Relaxed structures from a DFT study of S on N's site next to interstitial H in BN (F-43m)

They can include metastable forms, forms that only their symmetry keeps from distorting, and reference structures, such as a clean host or a free molecule. Many lattices were held, and may come from another functional. Learned potentials proposed many of the starting structures, and made any amorphous part.

A supercell with the defect (48 B, 1 H, 47 N and 1 S atoms), relaxed in r2SCAN:
97
Lattice="7.2196 -3.6098 3.6098 7.2196 -1.8049 -5.4147 0 9.0245 -1.8049" pbc="T T T"
N 6.324 6.311 -6.308
B 7.234 -1.806 -5.391
B 7.21 1.799 -5.414
B 9.008 3.6 -5.401
B 7.227 5.41 -5.417
B 5.417 7.217 -5.412
N 8.122 -0.897 -4.502
N 6.312 0.9 -4.513
N 9.926 0.889 -4.501
N 8.109 2.703 -4.505
N 11.741 2.673 -4.472
N 6.329 4.51 -4.524
N 9.896 4.522 -4.476
N 4.514 6.317 -4.515
B 9.012 -1.784 -3.606
B 7.215 0.006 -3.613
B 10.828 -0.004 -3.605
B 5.409 1.807 -3.617
B 9.018 1.802 -3.61
B 12.639 1.782 -3.587
B 7.211 3.605 -3.61
B 10.825 3.61 -3.594
B 5.431 5.409 -3.626
B 9.004 5.418 -3.591
B 3.603 7.236 -3.627
B 10.72 -3.501 -3.499
N 4.586 4.465 -2.757
N 2.664 6.388 -2.762
N 8.128 -2.703 -2.712
N 11.724 -2.682 -2.679
N 6.321 -0.897 -2.716
N 9.927 -0.903 -2.708
N 13.534 -0.906 -2.705
N 4.513 0.907 -2.721
N 8.117 0.902 -2.717
N 11.739 0.891 -2.703
N 6.319 2.697 -2.713
N 9.925 2.71 -2.713
H 2.681 4.48 -2.738
N 8.112 4.513 -2.703
N 11.731 4.511 -2.705
N 6.355 6.331 -2.74
B 3.336 5.14 -2.08
B 12.63 -3.611 -1.79
B 7.241 -1.795 -1.825
B 10.825 -1.788 -1.789
B 5.417 0.026 -1.832
B 9.026 0.006 -1.821
B 12.634 -0.007 -1.804
B 3.602 1.793 -1.81
B 7.215 1.806 -1.819
B 10.827 1.801 -1.818
B 1.782 3.588 -1.801
B 5.426 3.595 -1.813
B 9.019 3.611 -1.81
B 7.226 5.413 -1.8
B 1.798 7.23 -1.812
N 9.926 0.902 -0.963
N 9.92 -2.707 -0.903
N 4.524 -0.863 -0.937
N 8.13 -0.894 -0.908
N 11.735 -0.911 -0.912
N 2.706 0.898 -0.898
N 6.316 0.911 -0.916
N 0.882 2.686 -0.897
N 4.508 2.706 -0.905
N 8.113 2.704 -0.925
N 6.349 4.48 -0.889
N 9.925 4.523 -0.916
N 0.907 6.313 -0.906
S 4.483 6.284 -0.933
N 2.656 4.458 -0.831
B 5.523 -1.693 -0.112
B 10.823 -3.604 -0.005
B 9.021 -1.814 0.001
B 3.61 0.016 0
B 7.224 0.024 -0.006
B 10.829 -0.014 -0.016
B 1.799 1.801 0.005
B 5.414 1.809 -0.006
B 9.01 1.811 -0.027
B 3.599 3.594 0.016
B 7.237 3.59 0
B 5.521 5.3 0.116
N 8.115 -2.714 0.904
N 9.92 -0.962 0.901
N 2.682 -0.868 0.913
N 6.342 -0.877 0.893
N 4.515 0.904 0.901
N 8.075 0.908 0.896
N 6.318 2.704 0.904
N 8.12 4.515 0.907
B 9.021 -3.611 1.806
B 7.221 -1.812 1.809
B 5.414 0.011 1.805
B 7.209 1.8 1.802
N 6.341 -2.719 2.743

A supercell with the defect (48 B, 1 H, 47 N and 1 S atoms), relaxed in HSE06:
97
Lattice="7.2196 -3.6098 3.6098 7.2196 -1.8049 -5.4147 0 9.0245 -1.8049" pbc="T T T"
N 6.324 6.311 -6.308
B 7.235 -1.806 -5.391
B 7.21 1.799 -5.413
B 9.009 3.601 -5.402
B 7.226 5.41 -5.416
B 5.417 7.217 -5.412
N 8.123 -0.897 -4.501
N 6.312 0.901 -4.512
N 9.926 0.89 -4.502
N 8.11 2.704 -4.505
N 11.741 2.674 -4.472
N 6.329 4.51 -4.523
N 9.896 4.522 -4.476
N 4.514 6.317 -4.515
B 9.012 -1.784 -3.606
B 7.215 0.006 -3.613
B 10.828 -0.004 -3.605
B 5.41 1.807 -3.616
B 9.018 1.803 -3.61
B 12.64 1.782 -3.587
B 7.212 3.606 -3.61
B 10.826 3.61 -3.595
B 5.43 5.41 -3.625
B 9.004 5.418 -3.591
B 3.605 7.235 -3.627
B 10.72 -3.499 -3.497
N 4.581 4.465 -2.756
N 2.664 6.384 -2.761
N 8.128 -2.703 -2.712
N 11.724 -2.681 -2.678
N 6.321 -0.897 -2.716
N 9.927 -0.903 -2.708
N 13.534 -0.905 -2.705
N 4.513 0.908 -2.721
N 8.117 0.902 -2.717
N 11.739 0.892 -2.703
N 6.318 2.697 -2.713
N 9.925 2.71 -2.713
H 2.673 4.474 -2.744
N 8.112 4.513 -2.702
N 6.355 6.331 -2.739
B 3.328 5.132 -2.088
B 12.631 -3.611 -1.791
B 7.241 -1.795 -1.825
B 10.825 -1.788 -1.789
B 5.417 0.026 -1.832
B 9.025 0.006 -1.822
B 12.634 -0.006 -1.803
B 3.603 1.793 -1.81
B 7.215 1.806 -1.819
B 10.827 1.801 -1.819
B 1.781 3.586 -1.8
B 5.425 3.595 -1.811
B 9.019 3.611 -1.81
B 7.225 5.413 -1.8
B 1.799 7.229 -1.811
N 9.926 0.902 -0.963
N 11.731 -4.513 -0.9
N 9.92 -2.707 -0.903
N 4.524 -0.863 -0.937
N 8.129 -0.894 -0.908
N 11.735 -0.911 -0.912
N 2.706 0.898 -0.898
N 6.315 0.911 -0.916
N 0.882 2.686 -0.897
N 4.509 2.706 -0.904
N 8.113 2.704 -0.925
N 6.349 4.481 -0.889
N 9.925 4.522 -0.915
N 0.907 6.314 -0.905
S 4.485 6.286 -0.931
N 2.657 4.459 -0.835
B 5.525 -1.691 -0.113
B 10.823 -3.604 -0.005
B 9.02 -1.815 0
B 3.61 0.015 0
B 7.224 0.024 -0.007
B 10.829 -0.016 -0.018
B 1.8 1.801 0.005
B 5.415 1.808 -0.005
B 9.009 1.811 -0.028
B 3.601 3.594 0.016
B 7.237 3.589 0.001
B 5.524 5.3 0.118
N 8.115 -2.714 0.904
N 9.919 -0.961 0.901
N 2.682 -0.868 0.913
N 6.343 -0.876 0.894
N 4.515 0.904 0.901
N 8.075 0.908 0.896
N 6.318 2.705 0.905
N 8.121 4.515 0.907
B 9.021 -3.611 1.806
B 7.221 -1.812 1.809
B 5.414 0.011 1.805
B 7.209 1.801 1.802
N 6.343 -2.719 2.744

A supercell with the defect (48 B, 1 H, 47 N and 1 S atoms), relaxed in PBEsol:
97
Lattice="7.2196 -3.6098 3.6098 7.2196 -1.8049 -5.4147 0 9.0245 -1.8049" pbc="T T T"
N 6.324 6.312 -6.308
B 7.235 -1.806 -5.391
B 7.21 1.8 -5.413
B 9.009 3.601 -5.401
B 7.226 5.41 -5.417
B 5.416 7.218 -5.413
N 8.123 -0.896 -4.502
N 6.312 0.901 -4.512
N 9.926 0.89 -4.502
N 8.11 2.703 -4.505
N 11.74 2.673 -4.472
N 6.329 4.51 -4.523
N 9.896 4.521 -4.476
N 4.514 6.317 -4.515
B 9.012 -1.784 -3.606
B 7.215 0.006 -3.614
B 10.828 -0.004 -3.605
B 5.409 1.807 -3.617
B 9.019 1.803 -3.61
B 12.641 1.782 -3.587
B 7.211 3.606 -3.61
B 10.826 3.61 -3.596
B 5.431 5.411 -3.625
B 9.003 5.418 -3.59
B 3.605 7.237 -3.627
B 10.719 -3.499 -3.498
N 4.583 4.466 -2.755
N 2.665 6.386 -2.76
N 8.128 -2.703 -2.713
N 11.725 -2.682 -2.679
N 6.321 -0.897 -2.716
N 9.928 -0.903 -2.708
N 13.534 -0.905 -2.705
N 4.512 0.908 -2.721
N 8.117 0.902 -2.717
N 11.739 0.891 -2.703
N 6.318 2.697 -2.713
N 9.925 2.71 -2.712
H 2.671 4.471 -2.747
N 8.112 4.513 -2.702
N 6.355 6.329 -2.74
B 3.34 5.144 -2.075
B 12.631 -3.611 -1.791
B 7.241 -1.795 -1.825
B 10.824 -1.788 -1.789
B 5.417 0.026 -1.832
B 9.025 0.006 -1.822
B 12.634 -0.006 -1.803
B 3.603 1.793 -1.809
B 7.215 1.805 -1.819
B 10.827 1.801 -1.819
B 1.782 3.588 -1.803
B 5.426 3.595 -1.81
B 9.019 3.611 -1.81
B 7.224 5.412 -1.801
B 1.799 7.23 -1.811
N 9.926 0.902 -0.964
N 11.731 -4.513 -0.9
N 9.92 -2.707 -0.904
N 4.523 -0.863 -0.937
N 8.129 -0.894 -0.908
N 11.735 -0.91 -0.912
N 2.705 0.899 -0.898
N 6.316 0.911 -0.916
N 0.883 2.687 -0.897
N 4.509 2.706 -0.904
N 8.114 2.703 -0.925
N 6.349 4.48 -0.89
N 9.925 4.522 -0.916
N 0.907 6.314 -0.905
S 4.482 6.281 -0.935
N 2.658 4.46 -0.833
B 5.525 -1.691 -0.114
B 10.823 -3.604 -0.005
B 9.019 -1.815 0
B 3.61 0.015 0
B 7.223 0.024 -0.008
B 10.826 -0.015 -0.017
B 1.8 1.801 0.004
B 5.415 1.808 -0.005
B 9.01 1.809 -0.026
B 3.601 3.594 0.017
B 7.237 3.589 0.001
B 5.524 5.299 0.118
N 8.114 -2.714 0.904
N 9.919 -0.962 0.901
N 2.682 -0.868 0.912
N 6.342 -0.877 0.895
N 4.515 0.904 0.901
N 8.074 0.909 0.897
N 6.318 2.705 0.904
N 8.121 4.515 0.907
B 9.021 -3.611 1.806
B 7.22 -1.812 1.809
B 5.414 0.01 1.805
B 7.208 1.801 1.803
N 6.342 -2.718 2.744

A supercell with the defect (48 B, 1 H, 47 N and 1 S atoms), relaxed in RPBE:
97
Lattice="7.2196 -3.6098 3.6098 7.2196 -1.8049 -5.4147 0 9.0245 -1.8049" pbc="T T T"
N 6.324 6.312 -6.308
B 7.234 -1.806 -5.392
B 7.21 1.799 -5.414
B 9.009 3.601 -5.401
B 7.227 5.41 -5.417
B 5.416 7.217 -5.413
N 8.122 -0.897 -4.502
N 6.312 0.901 -4.512
N 9.926 0.889 -4.502
N 8.11 2.703 -4.505
N 11.74 2.673 -4.472
N 6.329 4.51 -4.523
N 9.896 4.52 -4.477
N 4.514 6.317 -4.515
B 9.012 -1.784 -3.606
B 7.215 0.006 -3.614
B 10.828 -0.004 -3.605
B 5.409 1.807 -3.617
B 9.018 1.802 -3.61
B 12.641 1.782 -3.587
B 7.211 3.606 -3.61
B 10.826 3.61 -3.596
B 5.431 5.41 -3.626
B 9.003 5.418 -3.591
B 3.605 7.237 -3.627
B 10.72 -3.501 -3.499
N 4.585 4.466 -2.755
N 2.665 6.388 -2.76
N 8.128 -2.703 -2.713
N 11.726 -2.682 -2.68
N 6.321 -0.897 -2.716
N 9.928 -0.903 -2.708
N 13.534 -0.905 -2.705
N 4.513 0.908 -2.721
N 8.117 0.902 -2.717
N 11.739 0.891 -2.703
N 6.319 2.697 -2.713
N 9.925 2.71 -2.712
H 2.676 4.475 -2.743
N 8.112 4.512 -2.703
N 6.354 6.329 -2.74
B 3.339 5.143 -2.076
B 12.63 -3.611 -1.792
B 7.241 -1.795 -1.825
B 10.824 -1.788 -1.789
B 5.417 0.026 -1.832
B 9.025 0.006 -1.822
B 12.634 -0.006 -1.803
B 3.603 1.793 -1.809
B 7.215 1.805 -1.819
B 10.827 1.801 -1.819
B 1.783 3.588 -1.803
B 5.426 3.595 -1.811
B 9.019 3.61 -1.81
B 7.224 5.412 -1.801
B 1.799 7.231 -1.811
N 9.926 0.902 -0.964
N 11.731 -4.513 -0.9
N 9.92 -2.707 -0.904
N 4.523 -0.863 -0.937
N 8.129 -0.894 -0.908
N 11.735 -0.91 -0.912
N 2.705 0.899 -0.898
N 6.315 0.911 -0.916
N 0.883 2.687 -0.897
N 4.509 2.706 -0.904
N 8.114 2.703 -0.924
N 6.349 4.48 -0.89
N 9.925 4.523 -0.916
N 0.908 6.314 -0.906
S 4.481 6.281 -0.935
N 2.658 4.46 -0.831
B 5.523 -1.693 -0.113
B 10.823 -3.604 -0.005
B 9.02 -1.815 0
B 3.61 0.015 -0.001
B 7.223 0.023 -0.007
B 10.826 -0.014 -0.016
B 1.8 1.801 0.004
B 5.415 1.808 -0.005
B 9.011 1.808 -0.025
B 3.601 3.594 0.017
B 7.237 3.589 0.001
B 5.522 5.3 0.117
N 8.114 -2.714 0.904
N 9.92 -0.962 0.901
N 2.682 -0.868 0.911
N 6.342 -0.877 0.895
N 4.515 0.904 0.901
N 8.074 0.908 0.897
N 6.318 2.705 0.904
N 8.12 4.515 0.907
B 9.021 -3.611 1.806
B 7.22 -1.812 1.808
B 5.414 0.01 1.805
B 7.208 1.801 1.803
N 6.341 -2.718 2.743
